r2SCAN meta-GGA predicts that a Ga atom (bonded to 4 O; 3.65 Å from the defect) at an O vacancy (charge 0; the missing O was bonded to 2 In, 1 Ga and 1 Zn; nearest metals Ga at 2.0 Å, Zn at 2.5 Å, In at 2.6 Å, In at 2.9 Å and Zn at 3.3 Å) in reduced-density amorphous InGaZnO4 (ρ = 4.75 g cm⁻³) (remark: not checked against measurements; a learned potential made the glass; with the core hole its sign may differ) has an initial-state chemical shift of the Ga 1s binding energy from its mean in the defect-free film of -0.05 eV and an initial-state Ga 1s core-level shift (CLS) from the same atom's binding energy in the pristine structure of -0.07 eV.